DFT results

According to r2SCAN with semicore states, an O atom (bonded to 1 In, 1 Ga and 1 Zn at 1.80 to 2.18 Å) in amorphous InGaZnO4 (non-defective cell, melt-quench realization 1) (remark: such values missed their lab check; a learned potential made the glass) has a ¹⁷O NMR quadrupolar coupling parameter C_Q of 4.64 MHz.